First-principles data

## GaCd2Zr4N2 (space group No. 160)
r²SCAN results
net magnetization: 0.0 μ_B/atom

## Pb2As2O7(110) (space group No. 12)
r²SCAN results
surface energy per unit area: 0.4 J/m²